Computed values

mBJ predicts that As4 Ca1 Mg5 (#164) (biaxially strained by -1% in the (0001) plane) has a computed lowest direct bandgap of 2.233 eV.

rev-vdW-DF2 gives Au5 Fe1 Pt1 Rh1 (#25) (remark: doubtful: it includes the strain energy of another functional's geometry) a heat of formation of 0.10 eV/atom.

PET-OMAD-S+D3(BJ) (machine-learned potential) gives Ga1 Hg2 Rb1 Te4 (#23) (remark: doubtful: it relaxed to a cell whose proportions differ from the given one's by over 8%) a heat of formation of -0.32 eV/atom.

PET-OMAD-S (machine-learned potential) gives Cu2 K1 Rb3 Sb2 (#6) (uniaxially strained by -2.4% along [100]) a V/N of 33.8 Å3/atom.

M06-SX gives C1 I2 Sc2 (#164) (biaxially strained by -1.5% in the (0001) plane) a computed lowest direct bandgap of 2.106 eV.

DFT-PBEsol gives Ge2 Pt1 Ti6 (#189) (at the lattice parameters of Ti6Ge2Si) a compression modulus of 162 GPa.

MACE-MPA-0 (machine-learned potential) predicts that Mn1 Ru1 Sc10 (#2) has a Hill-averaged shear modulus GH of 24.69 GPa, a VRH-averaged elastic modulus E of 63.70 GPa, a Poisson's ratio νH in the Hill approximation of 0.290, a speed of sound (longitudinal, polycrystalline) of 4.713 km s⁻¹, a speed of sound (shear waves, polycrystal) of 2.562 km s⁻¹ and an elastic-constant Debye temperature TD of 302.4 K.

DFT-PBEsol gives Ga1 In3 S3 Te1 (#6) a V/N of 24.4 Å3/atom.

SevenNet-0 (machine-learned potential) gives Cl1 F3 Pd1 Rb2 (#38) a compression modulus of 15 GPa.

TASK predicts that Si1 Te1 (#36) (uniaxially strained by +0.75% along [001]) has a hole eff. mass (directional harmonic avg.) of 0.678 m0.

optPBE-vdW predicts that Au1 Rh1 (#141) has a net magnetic moment μ of 0.47 Bohr magnetons per atom.

HSEsol predicts that Al6 Ir1 Ni4 Ru1 (#107) has an average DOS within approximately ±0.4 eV of the Fermi level of 0.234 states/eV per atom.

DFT-HSE06 predicts that Au7Pb (Fm-3m) has a lowest zone-center optical phonon frequency (negative if imaginary) of 39.53 cm⁻¹.

DFT-PBEsol gives Ba1 Li2 Si1 (#194) an average DOS within approximately ±0.2 eV of the Fermi level of 0.293 states/eV per atom.

HSE06+D3 gives AlIn3Br12 (C2) (+2.4% biaxial strain in the (100) plane) a computed band gap of 3.75 eV.

DFT-PBEsol gives IrCo4 (C2/m) (-2.4% uniaxial strain along [100], other dimensions held) a net magnetic moment μ of 1.08 Bohr magnetons per atom.